H-terminated Si(100)-(2×1) (one H per dimer atom), etch step (*Si)2(*SiH)SnH + H2O2(g) → (*Si)(*SiH)SnH(OH) + *Si(OH) (H2O2 breaking the Sn-Si back bond; Sn in place of the reacting Si atom), A_cell = 1.18 nm² by r²SCAN+rVV10 => interatomic distance between the newly bonded Sn and O atoms in the product 2.31 Å, interatomic distance between the newly bonded Si and O atoms in the product 1.71 Å